Computed values

According to RPBE on rescaled r2SCAN geometries, He migration by the interstitial mechanism in TaC (Fm-3m) (remark: not checked against measurements; the barrier differs much at the rougher settings that chose the path) has an E$_m$ (3D diffusion, without ZPE) of 0.66 eV and a migration energy E$_m$ for three-dimensional diffusion including r2SCAN ZPE of 0.63 eV. According to r2SCAN ΔSCF, an O atom (of a hydroxyl; neighbours Zn at 2.12 Å (which has 4 O), In at 2.21 Å (6 O), In at 2.27 Å (4 O); H at 0.969 Å; 0.97 Å from the defect) at an O vacancy holding two H (charge +2; as one H on metal and a hydroxyl; the missing O was bonded to 1 In and 3 Zn; nearest metals In at 1.9 Å, Zn at 2.2 Å, Zn at 2.2 Å, Zn at 2.3 Å and In at 3.3 Å) in amorphous indium zinc oxide with an atomic In:Zn ratio of 1:3 (remark: a learned potential made the glass; without the cell's charged background, about 0.2 eV higher per unit of positive charge) has a ΔBE(O 1s) relative to the O mean in the defect-free film of 2.00 eV. At the DFT-r2SCAN level, an O atom (bonded to 1 Ga and 2 Zn; 3.93 Å from the defect) at interstitial H (charge +1; as a hydroxyl; nearest metals Zn at 2.4 Å, Zn at 2.5 Å, Zn at 2.6 Å, Zn at 2.6 Å and Ga at 2.8 Å) in amorphous Ga-Zn oxide (Ga:Zn = 1:5) (remark: such values missed their lab check; a learned potential made the glass) shows a ¹⁷O NMR quadrupolar coupling parameter C_Q of -3.95 MHz and a η$_Q$ of 0.88. According to r2SCAN+rVV10, the band of the antisymmetric C-H stretch of CH3 bonded to C (4 modes per cell) at the reacting site before the step O-H* + (O)2Hf(NEtMe)2* → (O)3Hf(NEtMe)* + HNEtMe (earlier: Hf(NEtMe)4 binds at O-H and loses NEtMe as HNEtMe, then the grafted group loses NEtMe as HNEtMe to another O-H) on a-SiO$_2$ (4.1 OH/nm²) (supercell cross-section 1.5 nm²) (remark: such values missed their lab check in r2SCAN+rVV10; one small patch, and a learned potential made the glass) has a lower end of the band's harmonic frequency range of 3073 cm^-1, an upper end of the band's harmonic frequency range of 3117 cm^-1, a harmonic wavenumber for polarization perpendicular to the surface of 3108 cm^-1 and a harmonic vibrational frequency (E ∥ surface) of 3099 cm^-1.